Simulation summary

tetragonal MgK2ZnH4F2 (I4/mmm) | MS-PBEl (remark: doubtful: the cell and its end members may not have kept one structure) | excess enthalpy over a mechanical mixture of Fm-3m MgK2ZnF6 and Fm-3m MgK2ZnH6: -15.43 meV atom⁻¹